Simulation summary

a-InGaZnO₄ (cooling rate 3 K/ps), In atom (neighbours O at 2.03, 2.04, 2.13, 2.34 and 2.54 Å; nearest metal Zn at 3.28 Å; 2.59 Å from the defect) at an O vacancy (charge +1; the missing O was bonded to 1 In, 1 Ga and 2 Zn; nearest metals Ga at 1.8 Å, Zn at 2.1 Å, Zn at 2.5 Å, In at 2.6 Å and Ga at 3.5 Å) | HSE06 on r2SCAN geometries (remark: a learned potential made the glass; it may ionize in a larger cell; this form is never the stable one in HSE06) | local s spin magnetization inside the PAW sphere 0.003 electrons | p-electron spin moment of the atom within its PAW sphere 0.000 electrons | nd↑ − nd↓ in the atom's PAW sphere 0.001 electrons